When a nitrogen dangling bond with two Al neighbours and one Ga neighbour plus an added H atom, near the interface of Si3N4 grown on the polar faces of Al0.25Ga0.75N (at a depth of 1.0 Å in Al0.25Ga0.75N, measured from interface 2 between its N face (000-1) and Si3N4) is calculated with r²SCAN (remark: one site in one model; shallow levels aren't counted; a lower structure may be missing), the sole stable charge state within the Al0.25Ga0.75N band gap is 0.00 e.